MgPt2Zn2Ga2 in R-3m; r2SCAN meta-GGA; bulk modulus 126 GPa
hexagonal Zr5FeBi3 in P-62m; r2SCAN meta-GGA; bulk modulus 106 GPa
cubic SrCu3Pd4O12 in Im-3; r2SCAN meta-GGA; bulk modulus 205 GPa
Hg2CdTe2Se in Cmc21; r²SCAN+rVV10; bulk modulus 46 GPa
Ca2ZrWO6 in P21/c; r²SCAN+U; bulk modulus 171 GPa
tetragonal Ti2Ni in I4/mmm; r2SCAN meta-GGA; bulk modulus 152 GPa
orthorhombic CaSc5Pt6 in Cmmm; r2SCAN meta-GGA; bulk modulus 131 GPa
monoclinic Mn2V2O7 in P2_1/c; r²SCAN+U; bulk modulus 86 GPa